| crystal | method | remark | log10(k<sub>f</sub>/s⁻¹) at 200 °C | log10(k<sub>f</sub>/s⁻¹) at 300 °C | log10(k<sub>f</sub>/s⁻¹) at 400 °C | log10 of the reverse reaction rate per site in s⁻¹ at unit coverages and 300 °C |
|---|---|---|---|---|---|---|
| reaction Ni(CH3N(CH3)CH2CHN(CH3)CH3)Cl2* → NiCl2* + CH3N(CH3)CH2CHN(CH3)CH3* on Ni-terminated δ-Ni2Si(100) (axes b < a < c) | harmonic transition-state theory on r2SCAN+rVV10//rev-vdW-DF2 | the same calculation in rev-vdW-DF2 missed its lab check on barriers; the barrier may be far too high, as the path may not begin at the reactant's lowest pose | 6.6 | 7.6 | 8.3 | 3.6 |
| the reaction CH3CHC(O)CHCCHCHC* → CH3CHC(O)CHC* + CHCHC* on Ru(0001) | harmonic transition-state theory on r2SCAN+rVV10//rev-vdW-DF2 | the same calculation in rev-vdW-DF2 missed its lab check on barriers | 1.9 | 3.9 | 5.3 | 4.5 |